transition state of the gas-phase ligand exchange Ru(acac)2(CO)2 + BH3 → RuH(acac)(CO)2 + BH2OC(CH3)(CHC(CH3)(O)), singlet path, step 1 of 2; acac: acetylacetonate
functional: ωB97X-V
B-O internuclear distance for the bond formed in going from reactants to products: 1.54 angstrom
Mayer bond order (MBO) of the B–O bond created during the reaction: 0.62

Mo (Im-3m, no. 229), B-O pair (interstitial B and interstitial O), 108-site supercell
functional: DFT-r2SCAN
B–O separation in the most stable configuration found: 2.92 angstrom

second intermediate in the aqueous cleavage of the B-O bond of BF2-OSi(OH)3 (a cluster model of borosilicate glass) by water (helped by NH3), 3 further explicit waters, etchant at 1 mol/L, associative path; at this point: adduct
functional: B3LYP-D4/C-PCM
interatomic distance r(B-O) for the bond to the departing group: 1.518 angstrom

second transition state in the aqueous cleavage of the B-O bond of B(OH)2-OSi(OH)3 (a cluster model of borosilicate glass) by HF2⁻, 6 further explicit waters, etchant at 1 mol/L, associative path; at this point: H transfer
functional: B3LYP-D4/C-PCM
interatomic distance r(B-O) for the bond to the departing group: 1.537 angstrom
imaginary-mode frequency ν_i (magnitude): 204 cm⁻¹

third transition state in the aqueous cleavage of the B-O bond of B(OH)2-OSi(OH)3 (a cluster model of borosilicate glass) by H3PO4, 4 further explicit waters, etchant at 1 mol/L, associative path; at this point: B-O breaks
functional: B3LYP-D4/C-PCM
interatomic distance r(B-O) for the bond to the departing group: 1.987 angstrom
imaginary-mode frequency ν_i (magnitude): 168 cm⁻¹

transition state of the gas-phase ligand exchange Ir(hfac)(CO)2 + BH3 → IrH(CO)2 + BH2OC(CF3)(CHC(CF3)(O)), singlet path, step 1 of 2; hfac: hexafluoroacetylacetonate
functional: ωB97X-D3(BJ)
B-O internuclear distance for the bond formed in going from reactants to products: 1.78 angstrom
Mayer bond order (MBO) of the B–O bond created during the reaction: 0.38